Compound, Symmetry, Case, Functional, Result
CoNi6Sn, #187, 119Sn Mössbauer spectrum, r²SCAN, tin isomer shift referenced to SnO2 or CaSnO3 1.30 mm/s; Sn quadrupole splitting -0.12 mm/s; zz component of the Sn electric-field-gradient tensor in its principal axis system 1.50 ×10²¹ V/m²; asymmetry parameter of the electric field gradient at Sn 0.00
Bi2FeTiO6, #6, -, r2SCAN+U, electron effective mass m_n* (density of states) 0.40 m₀; conduction-band effective DOS at 300 K 6.5e+18 cm⁻³; energy difference from the first conduction band to the next with the same spin 0.98 eV; hole mass 21 m₀; valence band DOS mass 17 m₀; valence band effective density of states N_v at 300 K 1.8e+21 cm⁻³